First-principles data

Within r²SCAN+rVV10, a freestanding (101)-oriented monoclinic HfO₂ (P21/c) thin film with a thickness of 5 cation layers (nothing adsorbed on either face) (remark: not checked against measurements; the k-mesh can miss a band edge) is found to have an ionization energy of the surface with the higher vacuum level of 7.30 eV, a lower of the two faces' vacuum levels minus the valence band edge energy of 6.58 eV, a depth of the conduction band minimum below the higher of the two surface vacuum levels of 2.60 eV, an E_vac − E_CBM on the side where the vacuum level is lower of 1.88 eV and a calculated bandgap (counting any surface states) of 4.70 eV.
a free-standing (100) film of 7 cation layers cut from body-centred tetragonal (P42/mnm) GaN (indexed on a 5.5 × 5.5 × 3.2 Å cell, bare) was studied in one-shot HSE06 on r²SCAN+rVV10 orbitals and geometries (remark: this method missed its lab check; the k-mesh can miss a band edge), where its IP (bulk VBM, average of both sides) equals 6.48 eV.